Measurements on Al2S3 (P61) find a formation enthalpy of -172.9 kcal/mol (298 K, combustion microbomb calorimetry).
Q: What does r2SCAN give for Al2S3 (R-3c)?
A: The formation energy is -1.2 eV per atom.

Q: What does PET-OMat-S (machine-learned potential) give for Zn3CdSeS2Te (No. 44)?
A: The formation energy is -0.6 eV per atom.

Q: What does r2SCAN give for WMo3Sb6 (No. 8)?
A: The formation energy is 0.1 eV per atom.

Task: estimate the MS0 result for AuAgCa2As2 (No. 187) (remark: doubtful: it includes the strain energy of another functional's geometry).
Answer: formation energy -0.9 eV per atom

Q: What does vdW-DF-cx give for Au3RuLa4 (No. 25) (remark: doubtful: it includes the strain energy of another functional's geometry)?
A: The formation energy is -0.6 eV per atom.

Q: What does LDA give for NbTaPbBaO6 (No. 139) (remark: doubtful: it includes the strain energy of another functional's geometry)?
A: The formation energy is -2.9 eV per atom.

Q: What does TM give for PtLaGe3 (No. 107) (remark: doubtful: it includes the strain energy of another functional's geometry)?
A: The formation energy is -0.8 eV per atom.

Experiment gives Ta2O5 (phase not stated) a formation enthalpy of -488.8 kcal/mol (298 K, combustion calorimetry).
Task: estimate the r2SCAN result for B-tantalum pentoxide.
Answer: formation energy -3.1 eV per atom

Task: estimate the PET-OMat-S (machine-learned potential) result for MgScCu2Ga2 (P-3m1).
Answer: formation energy -0.4 eV per atom

Q: What does r2SCAN give for InAu6Sc2 (No. 12)?
A: The formation energy is -0.6 eV per atom.

Q: What does LDA give for NbTa3Se3S3 (No. 6) (remark: doubtful: it includes the strain energy of another functional's geometry)?
A: The formation energy is -1.0 eV per atom.

Task: estimate the r2SCAN+D3(BJ) result for Mo2W2S2Te5Se (No. 8).
Answer: formation energy -0.4 eV per atom

Q: What does PBEsol give for RuLiO3 (No. 12)?
A: The formation energy is -1.3 eV per atom.

Q: What does r2SCAN give for Pt4Zr4Si3Ge (No. 6)?
A: The formation energy is -1.2 eV per atom.

Task: estimate the LDA result for Ta2Zn3O8 (No. 15) (remark: doubtful: it includes the strain energy of another functional's geometry).
Answer: formation energy -2.6 eV per atom

Task: estimate the rVV10 result for Ca4H2F2BrCl3 (No. 42).
Answer: formation energy -2.5 eV per atom